Compound & Symmetry & System & Functional & Remark & Result \\
\hline
reaction Ni(CH2CHCH2)(Cp)* → Ni(Cp)* + CH2CHCH2* on Ni-terminated δ-Ni2Si(100) (axes b < a < c) precovered with 2.9 N(CH3)2 per nm² & - & 1.05 nm² of surface per periodic cell & rev-vdW-DF2 & the surface itself rearranges; the layer rearranges into a higher form than its reference, and a lower one may exist & stretched Ni-C bond length in the TS geometry (bond breaking) 3.23 Å; imaginary frequency of the transition state (magnitude, rigid slab) 80 cm^-1; Q_ads^TS (Bader, net) -0.73 e; ΔZPE‡ (forward) -0.05 eV \\
wurtzite AlN & P63mc & Pt on Al's site, charge -2, spin 1/2, about C1 symmetry, nucleus: Al with 4 N at 1.80 to 1.91 Å, 3.0 Å from the atom with the most spin & r2SCAN on HSE06 geometries & the isotropic part lacks core polarization & a_iso(²⁷Al) 19.7 MHz; ²⁷Al anisotropic hyperfine constant b (A∥ = a + 2b) 1.71 MHz \\
α-gallium nitride & - & Pd atom occupying a Ga lattice site, charge +1, spin 1, about C3v symmetry, nucleus: Ga with 4 N at 1.94 to 1.99 Å, 5.14 Å from the atom with the most spin & DD-PBE0 on HSE06 geometries & the isotropic part lacks core polarization & isotropic hyperfine parameter a(⁶⁹Ga) -2.64 MHz; b(⁶⁹Ga) (axial hf term, A∥ = a + 2b) 0.08 MHz \\
the reaction SiH2Cl2* → SiH2Cl* + Cl* on Si-terminated NbSi2(10-12) precovered with 3.9 N(CH3)2 per nm² & - & 1.53 nm² cell & harmonic transition-state theory on r2SCAN+rVV10//rev-vdW-DF2 & the same calculation in rev-vdW-DF2 missed its lab check on clean surfaces' barriers; the surface itself rearranges; the barrier may be far too high, as the path may not begin at the reactant's lowest pose; the layer rearranges into a higher form than its reference, and a lower one may exist; getting through the layer probably has a higher barrier; the saddle is mainly another motion than the bond's breaking; further bonds break past the saddle & log10 of the reverse rate constant in s⁻¹ at 300 °C, per site at unit coverages 2.1 \\
loss of one H atom from adsorbed Ti(CH3) to the Si/Ti-terminated Ti5Si3(0001) surface, leaving Ti(CH2)* and H* & - & - & RPBE//rev-vdW-DF2 & the program warned about an electronic state & activation energy (Ea) relative to the adsorbed reactant state 0.99 eV \\
initially bare Al(110), then modified (added F: 2.2 per nm²) & - & recoil ejection of AlF from the surface, kick along the outward normal to the group AlF as a whole, which has 7 Al-Al bonds to the surface and whose Al lies 1.67 Å below the highest atom, 0.90 nm² cell at 0 K & r2SCAN molecular dynamics & not checked against measurements & outward translational energy of desorbed AlF (estimated, 2.483 eV recoil) 0.01 eV; outward translational energy of desorbed AlF (estimated, 2.62 eV recoil) 0.14 eV; outward translational energy of desorbed AlF (estimated, 3.468 eV recoil) 1.03 eV \\
GaAlSb2 & P-4m2 & Be on Ga's site, an ordered alloy, with the pure elements as reservoirs & HSE06 & not checked against measurements & formation energy with the Fermi level at midgap 0.51 eV; preferred defect charge q with the electron chemical potential at mid-gap -1 e; formation energy at the VBM for charge state -1 1.06 eV \\
a free-standing (101) film of 6 cation layers cut from rutile (P42/mnm) GeO2 & - & 2×1 cell, with 6 H2O taken up on each face per 46 Å² cell & r2SCAN+rVV10 & this method missed its lab check & specific surface energy (mean of both faces, relative to the crystal and free H2O at 0 K) -0.89 J/m²; total-energy change on adsorption per H2O added to the pristine slab (negative if stabilizing) -1.425 eV \\
HCl-assisted oxidation by H2O2 in water of the Si-Ge bond in a SiH(OH)2-GeH3 cluster representing SiGe & - & 3 additional explicit water molecules, 1 M preassociated etchant, stepwise oxidation & LC-ωPBE-D3(BJ)/SMD//B3LYP-D4 & this method missed its lab check; ωB97M-V's barriers for Ge and SiGe are far above those from measured etch rates & Gibbs free energy of activation ΔG‡ at 25 °C for the greatest climb from the reactants or any previously reached minimum 102.7 kJ mol⁻¹; lg(k/s⁻¹) per bond from Eyring theory at 25 °C and c(preassociated etchant) = 1 mol/L -5.2 \\
α-Al2O3(0001) (hydroxylated, bridging OH: 15.3 nm⁻²) & - & those unreacted O-H bonds that were held in place (12 per cell) around the step O-H* + HfI4 → O-HfI3* + HI, cell covering 1.4 square nanometres & finite-field PBEsol & not checked against measurements; each bond is taken as a local mode & total stretching-mode intensity IIR before the reaction step (surface-normal field) 65 km/mol \\
a single Ti adatom on graphene under 1.5% of biaxial tension & - & - & GGA-PBEsol & the same calculation in r2SCAN+rVV10 missed its lab check on metal adatoms; a closer site of lower spin may have been missed & ΔE_ads from the free atom (negative = exothermic) -2.278 eV \\
ZrO2 with the monoclinic P21/c structure, Lu acceptors on 6.25% of the cation sublattice, O-site vacancies (1.56%) providing charge compensation & - & -2% biaxial strain relative to the polar phase's (001) plane, lowest-energy orientation for this phase, one Zr30Lu2O63 SQS cell & LDA & not checked against measurements & energy relative to the polar orthorhombic Pca2_1 film -20.5 meV per formula unit \\
a-InGaZnO (In:Ga:Zn = 2:3:1) & - & O atom (bonded to 2 In and 1 Ga; 2.63 Å from the defect) at an O vacancy with one H 3.4 Å away (charge -1; as H on metal; the missing O was bonded to 2 In, 1 Ga and 1 Zn; the metals nearest to the vacant site are In at 1.5 Å, In at 1.8 Å, In at 2.6 Å, In at 2.8 Å and Ga at 3.4 Å) & LAK on r2SCAN geometries & such values missed their lab check; a learned potential made the glass; metals trap two of the electrons, and in HSE06 such forms are almost never as stable as charge +1 & ¹⁷O quadrupolar coupling constant C_Q 3.87 MHz \\
4H-silicon carbide & - & Ti atom occupying a Si lattice site paired with N in an interstitial position, 4H polytype, charge +2, spin 1/2, on the quasi-cubic site of Si, about Cs symmetry, nucleus: Ti with 5 C at 1.96 to 2.79 Å, 1 N at 2.15 Å and 2 Si at 2.64 Å, part of the defect, 2.15 Å from the atom with the most spin & PBEsol on HSE06 geometries & not checked against measurements & ⁴⁷Ti QCC 58.4 MHz \\
solid Dy(hfac)3(C4H6N2)2 (C4H6N2 has SMILES Cn1ccnc1) & - & ordered representation of a disordered molecular crystal, in space group C2/c, primitive cell containing 2 formula units & PBE0-D4//rev-vdW-DF2 & the same calculation in rev-vdW-DF2 missed its lab check on differences between like compounds; the volume may be wrong, to judge by measurements & energy of sublimation in the static-lattice approximation 147.3 kJ mol⁻¹; enthalpy of sublimation at 298 K 140.4 kJ mol⁻¹; D4 contribution to ΔE_sub (static) 150.6 kJ mol⁻¹ \\
bare bixbyite In2O3(111) surface & - & ligand transfer O* + NbF5 → O-NbF4* + F*, which hands F to a top In atom (originally bonded to 5 O), simulation cell with a 1.78 nm² cross-section parallel to the surface & RPBE//r2SCAN+rVV10 & not checked against measurements; a higher saddle may lie on the way; includes a rearrangement of the surface & backward reaction barrier 0.79 eV \\